[r2SCAN] Ca2GaSbO6 (space group P2_1/c): mean atomic volume = 11.4 A^3/atom
[r2SCAN] Ca2Ni3PtSn4 (space group P-4m2): mean atomic volume = 20.3 A^3/atom
[r2SCAN] HfIr2Zn (space group P4/mmm): mean atomic volume = 15.4 A^3/atom
[r2SCAN+rVV10] GdTmAg2Te4 (space group Cmm2): mean atomic volume = 29.1 A^3/atom
[r2SCAN] Ru2Si (space group Cm): mean atomic volume = 13.2 A^3/atom
[r2SCAN+rVV10] HgCdBr4 (space group P-4m2): mean atomic volume = 32.5 A^3/atom
[r2SCAN] Ni3Ir2Zn (space group P-1): mean atomic volume = 12.3 A^3/atom
[r2SCAN+rVV10] K3NaTl4Br8 (space group R-3m): mean atomic volume = 34.4 A^3/atom
[r2SCAN] Mg3Pd3Al (space group R-3m): mean atomic volume = 17.1 A^3/atom
[r2SCAN+U] Tl2Ra2Ca2Cu3O10 (space group Imm2): mean atomic volume = 14.7 A^3/atom
[r2SCAN] TmWO4Cl (space group P-1): mean atomic volume = 16.9 A^3/atom
[r2SCAN] CrMn3Rh12 (space group P4/mmm): mean atomic volume = 13.7 A^3/atom
[r2SCAN] HfRuGa (space group P-62m): mean atomic volume = 16.5 A^3/atom
[r2SCAN+rVV10] AgHP2O6 (space group C2/c): mean atomic volume = 11.6 A^3/atom
[r2SCAN] Sr3Ir3Si2 (space group Pnma): mean atomic volume = 21.9 A^3/atom
[r2SCAN+U] BaMo3(BO3)4 (space group C2): mean atomic volume = 11.5 A^3/atom
[r2SCAN+rVV10] K4ZnP2S8 (space group P-1): mean atomic volume = 25.2 A^3/atom
[r2SCAN] LaYGa2O6 (space group Pmc2_1): mean atomic volume = 11.5 A^3/atom
[r2SCAN] Y2Cu3Al9 (space group C2/c): mean atomic volume = 16.7 A^3/atom
[r2SCAN+rVV10] SrSb3Se6 (space group P2_1/m): mean atomic volume = 28.0 A^3/atom
[r2SCAN] Na2MnN2 (space group Ibam): mean atomic volume = 13.0 A^3/atom
[r2SCAN] Ba3Pd7Ga2 (space group R-3m): mean atomic volume = 20.6 A^3/atom
[r2SCAN+U+rVV10] MnICl (space group P2_1/m): mean atomic volume = 29.6 A^3/atom
[r2SCAN+U+rVV10] Li6CrI8 (space group I4/mmm): mean atomic volume = 28.0 A^3/atom